Simulation summary

According to optB88-vdW//rev-vdW-DF2, H elimination from adsorbed Si3H8 to adsorbed SiH3SiHSiH3 on Si-terminated CoSi2(111) carrying 4.0 Cp/nm² (supercell area of 1.49 nm²) (remark: the same calculation in rev-vdW-DF2 missed its lab check on clean surfaces' barriers; the layer has a lower arrangement that the search missed; the barrier may be too high, as the path starts above the reactants' lowest state) has an activation energy from the adsorbed reactant of 1.45 eV and an Ea,app (from the gas-phase reactant) of 0.72 eV.

At the rev-vdW-DF2 level, the reaction Ni(iPr-amd)2* → Ni(CH3CH(CH2)NC(CH3)NCH(CH3)CH3)(iPr-amd)* + H* on Ni/Si-terminated NiSi(010) (axes b < a < c) (iPr-amd: N,N'-diisopropylacetamidinate) (remark: this method missed its lab check; the surface itself rearranges) shows an activation energy from the adsorbed reactant of 1.15 eV and an Ea,app (from the gas-phase reactant) of -2.51 eV.